DFT results

DFT (r2SCAN) run on Fe at the Cu/β-Si3N4 coincidence phase boundary, (111) plane of Cu against (0001) plane of β-Si3N4, most stable site, one solute atom per 0.50 nm², matched at 9:1 surface cells, rotated by 0°, Si3N4 strained by -0.3% and -0.3% (remark: an idealized interface, with no sites tried inside the Si3N4) finished: shortest Fe-N distance from the solute = 1.93 Å, shortest Fe-Cu distance from the solute = 2.47 Å, shortest Fe-Si distance from the solute = 2.47 Å, Bader charge of the Fe solute = 0.55 e, Hirshfeld magnetic moment of the Fe solute = 2.88 μB, Voronoi volume of the Fe solute = 12.2 Å³